Calculated properties

We ran rev-vdW-DF2 on ZrBr₂ adsorbate on D0₂₃-type ZrAl₃(110), Al termination and found that its shortest bond from adsorbate Zr to surface Al is 2.79 Å, its shortest bond from adsorbate Br to surface Al is 2.84 Å and its longest Zr-Br bond length within the adsorbate is 2.60 Å.